We ran DFT-PBEsol on Ba2FeSbO6 (space group Fm-3m) (remark: not the ground state) and found that its volume is 13 Å³/atom. We ran PET-OMat-S (machine-learned potential) on NbTaMg4N6 (space group C2) and found that its volume is 13 Å³/atom. We ran BEEF-vdW on InNi6Mo (space group P4/mmm) and found that its volume is 13 Å³/atom. We ran r2SCAN+D3(BJ)-ATM on SrPdO3 (space group C2/m) and found that its volume is 13 Å³/atom. We ran DFT-PBEsol on AuLi5O2Te (space group P4/mmm) and found that its volume is 15 Å³/atom. When HgCs2Br (space group Cmcm) is calculated with DFT-PBEsol, the volume is 49 Å³/atom. When La2SSe2 (space group Immm) is calculated with DFT-r2SCAN, the volume is 34 Å³/atom. We ran DFT-HSE06 on In2Al2GaBAs6 (space group Cm) and found that its volume is 23 Å³/atom. When AlSc2N3 (space group Immm) is calculated with PET-MAD-S 1.6+D3(BJ) (machine-learned potential), the volume is 10 Å³/atom. We ran PET-OMAD-S (machine-learned potential) on CdZnCuMgSe4 (space group I-4) (under 4 GPa) and found that its volume is 22 Å³/atom. When YHBrI (space group P6_3mc) (uniaxial [0001] strain of +2%) is calculated with HSE06+D3, the volume is 25 Å³/atom. We ran r2SCAN+D4 on ZnCuSr2O4 (space group P4/mmm) (+2% (001) biaxial strain) and found that its volume is 16 Å³/atom. When CoSiSO2 (space group Pmc2_1) (under 4 GPa) is calculated with r2SCAN+rVV10, the volume is 11 Å³/atom. When PtNb5 (space group Cmmm) is calculated with DFT-HSE06, the volume is 17 Å³/atom. We ran DFT-PBEsol on RbKO2 (space group C2/c) (+2.25% uniaxial strain along [001]) and found that its volume is 20 Å³/atom. When Ti3Pt2PdIn2Al (space group Amm2) is calculated with DFT-PBEsol, the volume is 17 Å³/atom.